Computed values

Compound  Symmetry  Case  Theory  Remark  Result
In2Al3As4Sb  Imm2, orthorhombic  -  PET-OMat-S (machine-learned potential)  -  elastic Debye temperature 283.2 K
RhCo3Ag2  Amm2, orthorhombic  -  r²SCAN+rVV10  -  density of states within about 0.2 eV of the Fermi level 0.621 states/eV per atom; spin polarisation near the Fermi level -48.53 %; largest spin moment on one atom 2.135 μB
Mo2NiPt  Pmm2, orthorhombic  at 6 GPa  hybrid DFT (HSE06)  -  volume 13.7 Å³/atom
Ba6Zn2CdIn3  Immm, orthorhombic  -  DFT (r2SCAN)  -  volume 37.2 Å³/atom
LaZnGe  P6_3/mmc, hexagonal  -  DFT (PBEsol)  -  volume 22.3 Å³/atom
YScSe  P4/nmm  +1.6% biaxial strain in the (001) plane, other dimensions held  DFT-LDA  -  density of states within about 0.2 eV of the Fermi level 0.903 states/eV per atom
ScTiHfN  P-3m1, trigonal  -  DFT (r2SCAN)  -  elastic constant C33 238.0 GPa; elastic constant C44 40.21 GPa; Poisson's ratio (Hill average) 0.299; longitudinal speed of sound in a polycrystal 5.269 km/s; transverse speed of sound in a polycrystal 2.822 km/s; elastic Debye temperature 372.1 K
carbon ditelluride  Cmce, orthorhombic  at 2 GPa  DFT-LDA  -  density of states within about 0.2 eV of the Fermi level 0.076 states/eV per atom
HfZrGe2O8  P-42m, tetragonal  -  DSH  -  calculated band gap 3.55 eV
PbLa2O4  Fd-3m, cubic  -  DFT (r2SCAN)  -  formation energy -2.91 eV/atom
NbPd3Ge2  P63/mmc  -  DFT (PBEsol)  -  density of states within about 0.4 eV of the Fermi level 0.700 states/eV per atom
BaSr2Mg3O6  C2  +1.5% shear strain between [100] and [010]  vdW-DF2  -  hole mass (harmonic mean over directions) 2.872 m_e
Ta3W3Mo2  Immm, orthorhombic  -  EAM (force field)  -  volume 16.5 Å³/atom
Co2Rh5Pt  I4/mmm, tetragonal  -  DFT (r2SCAN)  doubtful: it includes the strain energy of another functional's geometry  formation energy 0.00 eV/atom
Mn4CoPd15  P4/mmm, tetragonal  on the lattice of Mn4CoNi15  DFT (r2SCAN)  -  magnetic moment 1.04 μB/atom
Ru3Ge  Pm-3m, cubic  -  rVV10  -  calculated band gap 0.00 eV
RuF2Br2  Cmmm, orthorhombic  -  HISS  not the ground state  magnetic moment 0.40 μB/atom
Cs2HgSe2  C2/m, monoclinic  on the lattice of Cs2HgPo2  DFT (PBEsol)  doubtful: a control may not isolate what it is meant to, or may not be quite as described  hole mass (harmonic mean over directions) 1.837 m_e
BeCu2SiSe4  Pmm2, orthorhombic  -  SevenNet-0 (machine-learned potential)  -  volume 20.2 Å³/atom
SrMgPF  P4/nmm  -  r²SCAN+rVV10  -  volume 19.6 Å³/atom
Zn6STe5  P3m1, trigonal  +1.5% biaxial strain in the (10-10) plane  DFT (PBEsol)  -  volume 27.0 Å³/atom
Rb3TaSeTe3  R3m  -  DFT (PBEsol)  -  formation energy -0.81 eV/atom
C6H11NSe5  P1, triclinic  -  r²SCAN+D3(BJ)  -  volume 12.7 Å³/atom
TaAu6Sb  P4/mmm  -  WC  -  calculated band gap 0.00 eV